Simulation summary

At the PBEsol on HSE06 geometries level, Mn on Ga's site in wurtzite GaN (P63mc) (charge +2, spin 1, about C3v symmetry, nucleus: Ga with 4 N at 1.93 to 2.04 Å, 3.21 Å from the atom with the most spin, mean of 3 alike) (remark: the isotropic part lacks core polarization) shows a gallium-69 contact hyperfine constant of 18.3 MHz and a Ga-69 dipolar hyperfine constant A_dip (A∥ = A_iso + 2A_dip) of 2.40 MHz.